DFT results

Within GGA-PBEsol, rhombohedral bismuth aluminum ruthenium oxide Bi2AlRuO6 [No. 146] (1 + 1 superlattice) is found to have a calculated band gap of 0.00 eV.

tetragonal AlInB2Sb4 [No. 115] (2 + 2 superlattice) was studied in GGA-PBEsol, where its calculated band gap equals 0.00 eV.

Within GLLB-SC, monoclinic Zn6SSe5 [No. 8] is found to have a conduction-band effective mass of 0.13 m_0.

A 2D form of HgGeSe2 (two layers, turned 180°, Se over Se) was studied in HSE06 hybrid DFT (remark: doubtful: the smearing may have much effect on the result), where its EA equals 5.73 eV.